DFT results

Task: estimate the RPBE result for substitutional vanadium on the aluminum site in θ-copper dialuminide (remark: not checked against measurements).
Answer: Ω_rel -2.6 Å³, local magnetic moment on the solute atom 1.9 μ_B, ΔM_tot (defective minus pristine cell) 1.9 μ_B, rate of change of formation energy with (001) in-plane biaxial tensile strain 1 meV/% and dE_f/dε (uniaxial stress ∥ [100], tensile ε > 0) 0 meV/%

Q: What does HSE06 give for a complex of substitutional carbon on the oxygen site and substitutional carbon on the silicon site in alpha-quartz silicon dioxide (charge +1, spin 1/2, about C1 symmetry, nucleus: O with 2 Si at 1.60 to 1.62 Å, 2.79 Å from the atom with the most spin)?
A: The isotropic hyperfine parameter a for ¹⁷O is -3.08 MHz, the ¹⁷O axial hyperfine parameter b with A∥ = a + 2b is -2.67 MHz, the eQV_zz/h at the ¹⁷O nucleus is -4.91 MHz, the EFG asymmetry (V_xx − V_yy)/V_zz is 0.36, the Voronoi spin population of the atom is 0.014 electrons and the l = 1 component of the spin population in the atom's PAW sphere is 0.011 electrons.